Simulation summary

Within r2SCAN, BaCa₄Si₂N₆ in C2/c is found to have a rigidity modulus of 42 GPa and a Young's modulus of 110 GPa. CsTa8Si8N20 in P-6m2 was studied in r2SCAN+rVV10, where its rigidity modulus equals 55 GPa and its Young's modulus equals 142 GPa. Rb₂TeCl₄ in I4/mmm was studied in r2SCAN+rVV10, where its rigidity modulus equals 8 GPa and its Young's modulus equals 21 GPa. Tl₂Ti₅O₁₁ in C2/m was studied in r2SCAN+U+rVV10, where its rigidity modulus equals 58 GPa and its Young's modulus equals 151 GPa. Within r2SCAN+rVV10, Al₆AsP₅ in P31m is found to have a rigidity modulus of 48 GPa and a Young's modulus of 123 GPa. Within r2SCAN, MgPt₂Si in P6₃/mmc is found to have a rigidity modulus of 58 GPa and a Young's modulus of 155 GPa. Pt3PbSn5 in Imm2 was studied in r2SCAN, where its rigidity modulus equals 26 GPa and its Young's modulus equals 71 GPa. Hf₄Ir₂Pd₂Sn₂SbAs in R3m was studied in r2SCAN, where its rigidity modulus equals 68 GPa and its Young's modulus equals 176 GPa. Within r2SCAN, TiTa6V12WS38 in P3 is found to have a rigidity modulus of 31 GPa and a Young's modulus of 76 GPa. ZrTi₁₁O₂₄ in Cm was studied in r2SCAN, where its rigidity modulus equals 64 GPa and its Young's modulus equals 172 GPa. MgZn4O5 in P21 was studied in r2SCAN+rVV10, where its rigidity modulus equals 42 GPa and its Young's modulus equals 115 GPa. SrLaPt₆P₂ in P2/m was studied in r2SCAN, where its rigidity modulus equals 60 GPa and its Young's modulus equals 158 GPa. Hf5Cd2B8 in P-3m1 was studied in r2SCAN, where its rigidity modulus equals 103 GPa and its Young's modulus equals 259 GPa. Within r2SCAN, ScTiN in Cmmm is found to have a rigidity modulus of 109 GPa and a Young's modulus of 270 GPa. Within r2SCAN, InHf₄S₈ in P3̄m1 is found to have a rigidity modulus of 17 GPa and a Young's modulus of 42 GPa. Within r2SCAN, Ta₄₈MnSi₁₅ in P1 is found to have a rigidity modulus of 83 GPa and a Young's modulus of 221 GPa. Rb₈Hg₂In₅VTe₁₆ in P4̄2m was studied in r2SCAN+rVV10, where its rigidity modulus equals 12 GPa and its Young's modulus equals 31 GPa. Ba₅Bi₃O in I4/mcm was studied in r2SCAN+rVV10, where its rigidity modulus equals 20 GPa and its Young's modulus equals 49 GPa. Zr₅Tc₄ in I4̄3m was studied in r2SCAN, where its rigidity modulus equals 65 GPa and its Young's modulus equals 172 GPa. Within r2SCAN, ScHf₂N₃ in P3̄m1 is found to have a rigidity modulus of 183 GPa and a Young's modulus of 443 GPa. La₂Co₁₄B in P4₂/mnm was studied in r2SCAN, where its rigidity modulus equals 54 GPa and its Young's modulus equals 143 GPa. Nb₂CBi in P3̄m1 was studied in r2SCAN, where its rigidity modulus equals 40 GPa and its Young's modulus equals 100 GPa. Within r2SCAN, Hf₂MoC₃ in C2/m is found to have a rigidity modulus of 181 GPa and a Young's modulus of 446 GPa. Na₄NbAlAs₄ in I222 was studied in r2SCAN, where its rigidity modulus equals 14 GPa and its Young's modulus equals 36 GPa. Within r2SCAN+rVV10, CaY₂ZrS₆ in C2/m is found to have a rigidity modulus of 31 GPa and a Young's modulus of 75 GPa. Within r2SCAN, La2Ni2In in Cmmm is found to have a rigidity modulus of 25 GPa and a Young's modulus of 68 GPa. Within r2SCAN, Ni₂GaGe₂ in P3̄m1 is found to have a rigidity modulus of 14 GPa and a Young's modulus of 39 GPa. MgAu₂HfO₄ in Pbcn was studied in r2SCAN, where its rigidity modulus equals 42 GPa and its Young's modulus equals 114 GPa. Within r2SCAN, SrIrZn in Cmcm is found to have a rigidity modulus of 32 GPa and a Young's modulus of 86 GPa. CsHf5Zr2N8 in R-3m was studied in r2SCAN, where its rigidity modulus equals 109 GPa and its Young's modulus equals 276 GPa. LaCuO2 in P63/mmc was studied in r2SCAN, where its rigidity modulus equals 27 GPa and its Young's modulus equals 74 GPa. Within r2SCAN+U, α-molybdenum(VI) oxide in Pnma is found to have a rigidity modulus of 56 GPa and a Young's modulus of 135 GPa.